crystal  space group  system  method  remark  result
β-Si3N4  P63/m  C on Si's site, net spin 0 μB at charge -2 and 1 μB at charge -3  DD-r2SCAN  one charge is never the lowest (negative U); other motions may carry the capture; one vibration describes it poorly; the carrier changes its orbital on the way; from an extrapolated curve; such barriers missed their lab check, and real ones can be far lower  activation barrier for capture of a hole at charge -3, Marcus model 1.05 eV
lone vanadium adatom at a close-packed V(110) step  -  -  DFT-PBEsol  functionals disagree on its spin  step attachment energy at the ascending step edge, relative to the terrace (negative if bound to the step) -0.887 eV
Ge  -  vacancy-F pair (V_Ge–F_i), at the measured lattice, charge -1, C1 but nearly Cs symmetry, local vibrational mode: the only one, mainly a stretch of Ge-F  RPBE  the ground state's spin is unsure; another spin is lower in r2SCAN  vibrational wavenumber in the harmonic approximation using a cell with 64 sites and a single k point 503 cm^-1
a bilayer of GaSe-type Ga2SeTe (Te-Ga-Ga-Se from the bottom) on GaSe-type Ga2SeTe (Se-Ga-Ga-Te from the bottom) in AbbA BccB stacking  -  sites lettered from the bottom, anions in capitals  HSE06-D3(BJ) on r2SCAN+rVV10 geometries  not checked against measurements  electrostatic potential difference (vacuum above minus vacuum below) -28.5 mV
O vacancy with added 2 H near the interface of SiO2 on 4H-SiC(11-20)  -  0.6 angstroms inside the SiO2 (amorphous) from interface 1  DFT (r2SCAN)  one site in one model; one charge is only metastable; the same calculation in HSE06 missed its lab check  ε(-1/-2) − E_VBM, 4H-SiC 2.97 eV
added Mo atom in a-As2Se3  -  q = +5, EF = Eg/2 above the VBM, average of the lowest-energy sites of all cells  HSE06 on r2SCAN geometries  not checked against measurements; a learned potential made the glass; the guest binds to a flaw of the glass in some cells  E_sol (ref. free Mo atom) -1.50 eV
Si(111), with one H on each top Si atom  -  etch step (*Si)SiI3 + I2(g) → *SiI + SiI4(g) (I2 breaking the last Si-Si back bond; once the site has reacted with 2 HI), 1.15 nm² cell  r2SCAN+rVV10  not checked against measurements; may include the relief of strain in an etched pit; other bonds change too  ΔE (separated reactants → separated products) -1.69 eV; energy of the adsorbed products relative to the separated reactants -1.97 eV; energy required to desorb the volatile reaction product 0.28 eV
cubic ZnS (F-43m) doped with Ga on 3.12% of the Zn sites (8.0×10²⁰ cm⁻³)  -  periodic neutral impurities, r2SCAN lattice of the undoped host, spin-orbit coupling neglected  LAK on r2SCAN geometries  not checked against measurements  theoretical mean energy of the in-gap dopant band (majority spin, VBM = 0) 2.70 eV; theoretical E_min − E_VBM for the majority-spin impurity band in the gap 2.49 eV; theoretical upper edge of the majority-spin impurity band in the gap, measured from the valence band maximum 2.74 eV; occupation of the spin-up (majority) impurity band in the bandgap 100 %; weight of the majority-spin in-gap impurity states on the Ga site 40 %; percentage of the dopant-induced majority-spin band in the gap residing on the atoms next to gallium 46 %
symmetric Σ9 (221)[1-10] tilt boundary with Ta-for-Al substitution in NiAl (CsCl prototype)  -  solute coverage of 4.06 nm⁻²  LAK + Landauer transport  the same calculation in r2SCAN missed its lab check on pure metals' clean boundaries; a lower structure may exist; may not be converged  excess specific resistance relative to the clean boundary 0.33 fΩ m²; resistance–area product (RA) 1.51 fΩ m²; mean reflection coefficient for electrons 61.4 %; ballistic Landauer conductance per unit area 0.4076 ×10¹⁵ S/m²
a 5-atom Re cluster on bare RuAl(110)  -  lowest form found, unreacted with the surface  RPBE  the same calculation in r2SCAN+rVV10 missed its lab check  energy per atom to break the cluster up completely into isolated adatoms on the surface 0.78 eV; energy required to detach a single atom from the cluster onto the bare surface as an isolated adatom 0.79 eV; energy per atom relative to the bulk metal 1.40 eV; cohesive energy per atom of the adsorbed cluster, including its bonding to the surface, vs. free atoms (positive = bound) 5.65 eV; E_frag (3 + 2 atoms, fragments adsorbed) 1.61 eV
m-HfO2  -  W interstitial (W_i), total magnetic moment 0 μB for q = +2 and 1 μB for q = +1  DD-r2SCAN  a lower electronic state was found; such values missed their lab check  vertical optical emission energy, conduction band to defect, charge +2 before capture 0.80 eV; Franck-Condon photoionization energy for electron release from charge +1 3.57 eV
zinc-blende GaAs  F-43m  As on Ga's site next to Be on Ga's site, charge 0, spin 1/2, about Cs symmetry, nucleus: As with 3 Ga at 2.48 to 2.49 Å and 1 As at 2.52 Å, 4.13 Å from the atom with the most spin, mean of 2 alike  hybrid DFT (HSE06)  the isotropic part lacks core polarization; in a test radical the isotropic part was over 25% off the all-electron value  ⁷⁵As principal hyperfine coupling constant of smallest magnitude 65.1 MHz; intermediate-magnitude principal value of the ⁷⁵As hyperfine tensor 65.7 MHz; ⁷⁵As principal hyperfine coupling constant of largest magnitude 201 MHz
Q³ α-cristobalite SiO2(101) surface (4.9 SiOH nm⁻²)  -  band of the bend of OH bonded to Si (mixed with the Si-O stretch of OH bonded to Si; bend of OH bonded to Hf and Si; the higher in wavenumber of 2 such; one mode per cell) at the reacting site after the step Hf-O-H* + AlMe3 → Hf-O-AlMe2* + CH4 (earlier: HfCl4 binds at O-H and loses Cl as HCl, then H2O replaces the grafted group's Cl with OH, releasing HCl (three times)), A_cell = 1.6 nm²  rev-vdW-DF2  not checked against measurements; the product may have lower forms  integrated IR absorption intensity per cell, polarised along the surface normal 31 km/mol
clean Cu(111) surface  -  surface Cu atom (bonded to H and 9 Cu, and to Si of the adsorbate; 0.1 Å above the adsorbate-free surface's top heavy atom) beside the adsorbed product of the step SiH3* → SiH2* + H* (earlier: SiH4 dissociates at its bond to H), surface coverage 1.14 nm⁻²  PBEsol ΔSCF on r2SCAN+rVV10 geometries  its lab check passed, but had no case like this; the product may have lower forms  BE(Cu 2p3/2) relative to the Fermi edge with single-line experimental calibration 933.05 eV; Cu 2p3/2 chemical shift referenced to the substrate's own Cu 2p3/2 line 0.24 eV
aqueous conversion of [Pt(C2H4NO2)(OH)(H2O)] (square planar, singlet, ligand bound by 1 amine N and 1 carboxyl O) to [Pt(C2H4NO2)(OH)(H2O)2] (square planar, singlet, ligand bound by 1 amine N)  -  balanced by liquid water; ligand, in any protonation state: glycinate  ωB97M-V/SMD//B3LYP-D4 with no outer waters  not checked against measurements  standard ΔG at 25 °C 37.6 kJ/mol
clean Ru(0001) surface  -  band of the C-O stretch of O bonded to C and Ru (one mode per cell) at the reacting site after the step CoCp(CO)2 → Co(C5H5)(CO)* + CO*, A_cell = 1.0 nm²  rev-vdW-DF2  not checked against measurements; the product may have lower forms  integrated IR absorption intensity per cell, polarised along the surface normal 12 km/mol
rhombohedral Bi2Se3  -  B incorporated on the Bi sublattice (B_Bi)  DD-RSH-CAM  a further charge may be stable; this method missed its lab check  sole stable charge state 0.00 e
amorphous In-Ga oxide (In:Ga = 3:1)  -  O atom (bonded to 3 In and 1 Ga at 2.03 to 2.21 Å), defect-free, quenched sample 8  LAK on r2SCAN geometries  such values missed their lab check; a learned potential made the glass  ¹⁷O quadrupolar coupling constant C_Q 2.24 MHz
beta-Ga2O3  C2/m  Gd on Ga's site, octahedral Ga site, neutral  DFT (r2SCAN)  -  Gd–O distance to the 3 nearest O neighbors 2.17 Å; Gd–O bond-stretching force constant (3 nearest O neighbours) 9.3 eV/Å²; Gd–O distance (4th nearest O atom) 2.29 Å; k_stretch(Gd–O) for the 4th nearest O 4.8 eV/Å²; 5th to 6th shortest Gd–O interatomic distance 2.34 Å; Gd–O stretching force constant for the 5th to 6th nearest O atoms 3.4 eV/Å²
As2 Se3  C2/m, #12  vanadium incorporated on the As sublattice, Wyckoff position 4i, 6-fold coordinated by Se, average bond length 2.68 Å  r2SCAN+rVV10  -  no. of unpaired e⁻ (charge +1) 1; no. of unpaired e⁻ (charge 0) 2; no. of unpaired e⁻ (charge -1) 3; no. of unpaired e⁻ (charge -2) 2; no. of unpaired e⁻ (charge -3) 3; on-site magnetic moment of V in the +1 charge state, integrated over the PAW sphere 1.63 μ_B
gaseous InMe(OH)  -  name: hydroxo(methyl)indium  G0W0@ωB97X-D3(BJ)//ωB97X-D3(BJ)  not checked against measurements  negative of the energy of occupied level 13 relative to vacuum, counted from the highest, degenerate levels grouped 29.2 eV
bare (100) face of MgO  -  surface O atom (bonded to 4 Mg, and to Al of the adsorbate; 0.3 Å above the adsorbate-free surface's top heavy atom) beside the adsorbed product of the step AlMe3 → AlMe2* + Me*, surface coverage 0.71 nm⁻²  HSE06 ΔSCF on r2SCAN+rVV10 geometries  its lab check passed, but had no case like this; the product may have lower forms  O 1s core-level binding energy (CLBE, from the surface's pre-adsorption vacuum level, aligned to one measured peak) 534.29 eV; O 1s chemical shift referenced to the substrate's own O 1s line 0.60 eV
polar orthorhombic (Pca21) HfO2 with Gd on 12.5% of the cation sites and F on 6.25% of the anion sites  -  unstressed, one Hf28Gd4O60F4 SQS, uniform polarization inversion, SA-type oxygen displacement across the cation planes, Pbcm structure on the path  DFT (LDA)  the same calculation in r2SCAN+rVV10 missed its lab check; real films switch at far lower fields  intrinsic coercive field from the maximum slope of the switching path, forward 18.6 MV/cm; ideal coercive field from the steepest point of the switching energy profile, backward 17.9 MV/cm
H transfer to the surface (SiH2Cl2* → SiHCl2* + H*) on the Si-terminated NbSi2(10-12) slab with a preadsorbed I layer of 5.2 atoms nm⁻²  -  lateral cell area: 1.53 nm²  harmonic transition-state theory on RPBE//rev-vdW-DF2  the layer rearranges into a higher form than its reference, and a lower one may exist; the barrier may be far too high, as the top wasn't joined to the reactant; no saddle, as the path falls straight to the products  log10 of the reverse rate coefficient in s⁻¹ per surface site at 300 °C, for unit coverages of the reacting species 5.3
substitutional F on the O site in amorphous In-Zn-O (In:Zn = 2:1)  -  at an O site with original In–O bond lengths of 2.04, 2.05 and 2.11 Å  DFT (r2SCAN)  a learned potential made the glass; not checked against measurements; one site in one model  Fermi level, counted upwards from the conduction band minimum, at which the ion takes two electrons and parts into a neutral O vacancy and a distant ion (charge +1) 0.50 eV
amorphous SiCN:H with a hydrogen content of 21 at.% (simulation cell Si46N32C26H28)  -  reaction Si-H + HBr → Si-Br + H2 of one molecule with one Si-H bond, at one 1.49 Å Si–H bond picked for a low product, with the attacked Si bonded to 1 H, 2 N and 1 C, and the leaving H to 1 Si  transition-state theory on r2SCAN+rVV10  not checked against measurements; the glass is a bond-switching model; this glass's gap and easiest reactions may be those of defects; no tunnelling or back reaction  intrinsic rate constant at 400 °C with the molecule in place at the bond (log10 of the value in s⁻¹) 3.8; lg r at 400 °C (reaction frequency r per bond in s⁻¹, gas uptake equilibrated at 1 bar) -3.0; intrinsic rate constant at 900 °C with the molecule in place at the bond (log10 of the value in s⁻¹) 7.5; lg r at 900 °C (reaction frequency r per bond in s⁻¹, gas uptake equilibrated at 1 bar) 0.6
AlN(0001), with three F for every four top Al atoms  -  surface F atom (bonded to Al, and to Hf of the adsorbate; 0.2 Å below the adsorbate-free surface's top heavy atom; one of 2 alike) beside intact adsorbed Hf(NMe2)4, coverage 1.00 per nm²  r2SCAN on r2SCAN+rVV10 geometries  the slab has an unscreened polarization field; partly dissociated, with a bond stretched by over 18%; a bond of the surface opens  atoms-in-molecules (AIM) charge on F in the ground state -0.85 e; F Bader charge (core-hole state, incl. hole charge) -0.06 e
near-interface O interstitial in the o-HfO2(100)/a-SiO2 stack  -  5.6 Å into the orthorhombic HfO2 from interface 2, bonded to 3 Hf + 1 O at charge 0, bonded to 3 Hf at charge -2  hybrid DFT (HSE06)  one site in one model  spin-only total magnetic moment of the supercell, charge state 0 0.00 μ_B; shortest bond length of the O atom, to O, charge state 0 1.419 Å; q_IAO(O), charge state 0 -0.39 e
S vacancy near the interface of a-Al2O3 on ML MoS2  -  1.5 Å inside the 1L-MoS2 from interface 1, site with 3 bonds to Mo  r2SCAN+rVV10  one site in one model; a broken-symmetry spin state; the same calculation in HSE06 missed its lab check  energy separation from the monolayer MoS2 VBM up to the (0/-1) transition level 1.27 eV
4H-SiC  -  Mg-F pair (Mg_Si–F_i), hexagonal Si site, spin moment 1 μB in charge state -2 and 0 μB in charge state -3  DFT (r2SCAN)  one charge is never the lowest (negative U); the pair isn't bound at some charges; this method missed its lab check  (2-/3-) defect level above the top of the valence band 1.78 eV; (2-/3-) defect level below the bottom of the conduction band 0.83 eV
near-interface H interstitial in the o-Hf0.5Zr0.5O2(100)/a-Al2O3 stack  -  on the a-Al2O3 side, 3.6 Å from interface 1, bonds: 1 O at charge +1, 2 Al at charge -1  hybrid DFT (HSE06)  one site in one model; a metastable level; this method missed its lab check  CTL (0/-1) relative to the o-Hf0.5Zr0.5O2 VBM 2.45 eV; ε(0/-1) below the CBM of orthorhombic Hf0.5Zr0.5O2 3.12 eV; ε(0/-1) − E_VBM, a-Al2O3 1.99 eV; trap depth below the conduction band of amorphous Al2O3, 0/-1 transition 3.45 eV
cleavage of chlorine from surface-bound SiBrCl, with SiBr and Cl both staying adsorbed, on Mo5Si3(110) terminated by silicon  -  -  rev-vdW-DF2  this method missed its lab check  barrier height from the adsorbed reactant to the transition state 0.76 eV